Simulation summary

AgCuPd$_4$Sc$_6$ (space group #139) was studied in DFT-PBEsol, where its mean density of states in a window of roughly ±0.4 eV centred on E$_F$ equals 0.760 states/eV per atom and its energy of mixing ΔE$_{mix}$ (reference states: Sc$_3$Pd$_2$Cu and Sc$_3$Pd$_2$Ag, both in space group P4/mmm) equals 6.092 meV per atom.